1. W2CoPt [Pmm2], 2 GPa: optB86b-vdW calculated bandgap 0.00 eV
2. YAuAl [F-43m]: MACE-MPA-0 (machine-learned potential) V/N 24.5 Å^3/atom
3. AuCNS [P63mc]: r²SCAN (remark: without LO-TO splitting) highest optical phonon frequency at Γ 2231 cm⁻¹
4. TiPdSi4 [Amm2], using the TiNiSi4 cell parameters: r²SCAN N(E) within ~0.2 eV of E_F 0.516 states/eV per atom
5. zirconium trichloride [P63/mcm], (0001) in-plane biaxial strain of +1.6%: rev-vdW-DF2 calculated bandgap 0.00 eV
6. SrIn2As2 [P63/mmc], uniaxially strained by -3.6% along [11-20]: r²SCAN calculated bandgap 0.26 eV
7. Mo3Fe3AlGe [Pm]: PBE N(E) within ~0.2 eV of E_F 0.786 states/eV per atom, spin polarisation of the electronic states near the Fermi level -2.67 %, maximum site-projected spin moment 2.145 μB
8. InAlO3 [R3m], uniaxially strained by +1.6% along [0001]: PBE cell length a 3.262 Å, lattice constant c 18.44 Å, D_calc 5.563 g/cc, nearest-neighbor distance averaged over all atoms 1.965 Å, shortest Al–X distance (X in the first shell) 1.883 Å, maximum first-shell bond length around aluminum 1.936 Å